First-principles data

DFT (PBEsol) run on rhombohedral CeNF (R-3m), fixed ThNF cell finished: elastic stiffness constant C13 = 39.74 GPa, elastic stiffness constant C33 = 56.96 GPa, elastic stiffness constant C44 = 55.37 GPa, VRH Poisson's ratio = 0.218, longitudinal sound speed in the polycrystalline material = 4.330 km/s, aggregate shear-wave velocity V_S = 2.600 km/s
AM05 run on CsLiHgTe2 (I-4m2) finished: elastic stiffness constant C13 = 13.31 GPa, elastic stiffness constant C33 = 30.93 GPa, elastic stiffness constant C44 = 11.39 GPa, VRH Poisson's ratio = 0.261, longitudinal sound speed in the polycrystalline material = 2.483 km/s, aggregate shear-wave velocity V_S = 1.413 km/s
DFT (PBEsol) run on KAuH3 (I4/mmm) finished: elastic stiffness constant C13 = 12.55 GPa, elastic stiffness constant C33 = 45.30 GPa, elastic stiffness constant C44 = 16.60 GPa, VRH Poisson's ratio = 0.217, longitudinal sound speed in the polycrystalline material = 2.673 km/s, aggregate shear-wave velocity V_S = 1.607 km/s
DFT (r2SCAN) run on KTl2TaSe4 (I-42m), on the lattice of RbTl2TaSe4 finished: elastic stiffness constant C13 = 6.71 GPa, elastic stiffness constant C33 = 23.16 GPa, elastic stiffness constant C44 = 2.30 GPa, VRH Poisson's ratio = 0.367, longitudinal sound speed in the polycrystalline material = 1.972 km/s, aggregate shear-wave velocity V_S = 0.905 km/s